Computed values

baddeleyite-type HfO2, point defect H_i, charge +1, atom: O with 1 H at 0.98 Å and 3 Hf at 2.18 to 2.28 Å, 1.0 Å from the defect
functional: r²SCAN
Bader charge of O (ground state): -1.34 e
change in the Bader charge of O (from the perfect crystal): -0.05 e

α-quartz SiO2 (P3221), C_Si–F_O, charge state -1
functional: r²SCAN
Bader charge of O (one atom 2.8 Å from the defect's centre): -1.61 e
Bader charge of Si (one atom 2.9 Å from the defect's centre): 3.23 e
Bader charge of O (one atom 3.1 Å from the defect's centre): -1.61 e
Bader charge of O (one atom 3.4 Å from the defect's centre): -1.61 e
Bader charge of O (one atom 3.5 Å from the defect's centre): -1.61 e
Bader charge of Si (one atom 3.5 Å from the defect's centre): 3.24 e